| Formula | Symmetry | Method | Result |
|---|---|---|---|
| Ca<sub>3</sub>IrIn<sub>3</sub>Ge<sub>2</sub> | P-62m | r2SCAN | magnitude of e²qQ/h at the In site 186 MHz; highest-frequency In NQR line 30.3 MHz; germanium electric field gradient (V<sub>zz</sub>) -14.6 ×10²¹ V/m²; electric field gradient asymmetry η at the germanium nucleus 0.00; magnitude of e²qQ/h at the Ge site 69.0 MHz; highest-frequency Ge NQR line 11.5 MHz |
| Sr2MnZn2As2O2 | I4/mmm | r2SCAN | magnitude of e²qQ/h at the Mn site 99.6 MHz; highest-frequency Mn NQR line 29.9 MHz; zinc electric field gradient (V<sub>zz</sub>) -1.05 ×10²¹ V/m²; electric field gradient asymmetry η at the zinc nucleus 0.00; magnitude of e²qQ/h at the Zn site 3.09 MHz; highest-frequency Zn NQR line 0.926 MHz |
| La2Ag4Zn3In | P-4m2 | r2SCAN | magnitude of e²qQ/h at the In site 183 MHz; highest-frequency In NQR line 30.6 MHz |
| NaMgPO4 | Pnma | r2SCAN | magnitude of e²qQ/h at the Mg site 7.16 MHz; highest-frequency Mg NQR line 2.04 MHz; phosphorus electric field gradient (V<sub>zz</sub>) -0.95 ×10²¹ V/m²; electric field gradient asymmetry η at the phosphorus nucleus 0.53 |
| SrCaPtGa | Amm2 | r2SCAN | magnitude of e²qQ/h at the Ca site 1.20 MHz; highest-frequency Ca NQR line 0.258 MHz; gallium electric field gradient (V<sub>zz</sub>) 7.07 ×10²¹ V/m²; electric field gradient asymmetry η at the gallium nucleus 0.49; magnitude of e²qQ/h at the Ga site 29.2 MHz; highest-frequency Ga NQR line 15.2 MHz |
| La<sub>4</sub>Ni<sub>2</sub>InB<sub>6</sub> | R-3m | r2SCAN | magnitude of e²qQ/h at the In site 153 MHz; highest-frequency In NQR line 25.5 MHz; boron electric field gradient (V<sub>zz</sub>) 0.73 ×10²¹ V/m²; electric field gradient asymmetry η at the boron nucleus 0.18; magnitude of e²qQ/h at the B site 0.719 MHz; highest-frequency B NQR line 0.361 MHz |
| ThRu<sub>3</sub>B<sub>2</sub> | P6/mmm | r2SCAN | magnitude of e²qQ/h at the Ru site 81.8 MHz; highest-frequency Ru NQR line 24.3 MHz; boron electric field gradient (V<sub>zz</sub>) -0.15 ×10²¹ V/m²; electric field gradient asymmetry η at the boron nucleus 0.00; magnitude of e²qQ/h at the B site 0.150 MHz; highest-frequency B NQR line 0.075 MHz |
| CuAlBr<sub>3</sub>Cl | P1 | r2SCAN+rVV10 | magnitude of e²qQ/h at the Al site 0.987 MHz; highest-frequency Al NQR line 0.277 MHz; chlorine electric field gradient (V<sub>zz</sub>) 11.5 ×10²¹ V/m²; electric field gradient asymmetry η at the chlorine nucleus 0.77; magnitude of e²qQ/h at the Cl site 22.8 MHz; highest-frequency Cl NQR line 12.4 MHz |
| β-Zr<sub>2</sub>N<sub>2</sub>S | - | r2SCAN | magnitude of e²qQ/h at the N site 0.250 MHz; highest-frequency N NQR line 0.188 MHz; sulfur electric field gradient (V<sub>zz</sub>) 1.81 ×10²¹ V/m²; electric field gradient asymmetry η at the sulfur nucleus 0.00; magnitude of e²qQ/h at the S site 3.04 MHz; highest-frequency S NQR line 1.52 MHz |
| NbPdAl | Cmcm | r2SCAN | magnitude of e²qQ/h at the Pd site 102 MHz; highest-frequency Pd NQR line 28.1 MHz; aluminum electric field gradient (V<sub>zz</sub>) -0.81 ×10²¹ V/m²; electric field gradient asymmetry η at the aluminum nucleus 0.52; magnitude of e²qQ/h at the Al site 2.86 MHz; highest-frequency Al NQR line 0.819 MHz |
| InAlS<sub>3</sub> | P6<sub>1</sub> | r2SCAN | magnitude of e²qQ/h at the Al site 3.74 MHz; highest-frequency Al NQR line 1.04 MHz |
| V<sub>2</sub>NiGa | P4/mmm | r2SCAN | magnitude of e²qQ/h at the Ni site 13.6 MHz; highest-frequency Ni NQR line 6.78 MHz; gallium electric field gradient (V<sub>zz</sub>) -5.66 ×10²¹ V/m²; electric field gradient asymmetry η at the gallium nucleus 0.00; magnitude of e²qQ/h at the Ga site 23.4 MHz; highest-frequency Ga NQR line 11.7 MHz |
| Mg6GaAl | Amm2 | r2SCAN | magnitude of e²qQ/h at the Al site 3.19 MHz; highest-frequency Al NQR line 0.881 MHz |
| TaOBr2Cl | C2/m | r2SCAN+rVV10 | magnitude of e²qQ/h at the O site 0.311 MHz; highest-frequency O NQR line 0.091 MHz; chlorine electric field gradient (V<sub>zz</sub>) 7.78 ×10²¹ V/m²; electric field gradient asymmetry η at the chlorine nucleus 0.69; magnitude of e²qQ/h at the Cl site 15.4 MHz; highest-frequency Cl NQR line 8.27 MHz |
| Sr<sub>2</sub>LaRhO<sub>6</sub> | P2<sub>1</sub>/c | r2SCAN | magnitude of e²qQ/h at the La site 15.0 MHz; highest-frequency La NQR line 3.13 MHz; rhodium electric field gradient (V<sub>zz</sub>) 7.90 ×10²¹ V/m²; electric field gradient asymmetry η at the rhodium nucleus 0.62 |
| Sr<sub>2</sub>Pd<sub>4</sub>Zn<sub>3</sub>In | P-4m2 | r2SCAN | magnitude of e²qQ/h at the In site 48.4 MHz; highest-frequency In NQR line 8.07 MHz |